Calculated properties

FeMnNi$_{6}$ (No. 123) by r2SCAN -> local magnetic moment on Mn 3.56 Bohr magnetons, local magnetic moment on Fe 3.16 Bohr magnetons
Ba2AgZrSe5 (Cmc21) by r2SCAN+rVV10 -> bulk resistivity times mean free path along the axis where the product is largest 413 ×10⁻¹⁶ Ω m²
Y6Zn2S (P21/c) by r2SCAN -> local magnetic moment on Zn -0.07 Bohr magnetons
Br$_{2}$GeY$_{2}$ (No. 166) by r2SCAN+rVV10 shifted to the HSE06 gap -> long-wavelength limit of the optical refractive index n$_{∞}$ 3.27, high-frequency dielectric constant 10.7, refractive index at a wavelength of 589 nm 2.54, static electronic birefringence 0.879, birefringence (λ = 589 nm) 0.763, threshold energy for direct absorption of 1 per micrometer 1.03 eV
Zr4NiSi (I422) by r2SCAN -> Zr-site V$_{zz}$ 7.93 ×10²¹ V/m², zirconium electric field gradient (EFG) asymmetry parameter 0.88, Zr quadrupolar coupling constant C$_{Q}$ (absolute value) 33.8 MHz, highest Zr NQR frequency 9.11 MHz, Ni-site V$_{zz}$ -2.56 ×10²¹ V/m², nickel electric field gradient (EFG) asymmetry parameter 0.00
Cu2ScInO4 (P-3m1) by r2SCAN -> Bader partial charge averaged over Cu sites 0.58 e, Bader partial charge averaged over Sc sites 2.10 e, Bader partial charge averaged over In sites 1.96 e, Bader partial charge averaged over O sites -1.30 e
Ba2In2O5 (Pmm2) by r2SCAN -> effective mass of electrons along the crystallographic a axis 0.27 m₀, electron m* (∥ b) 0.28 m₀, m$_{e}$* along c 0.32 m₀
RuSe$_{2}$ (No. 12) by r2SCAN+rVV10 -> calculated bandgap 0.00 eV; vs measured: RuSe2 (Pa-3): band gap = 0.9 eV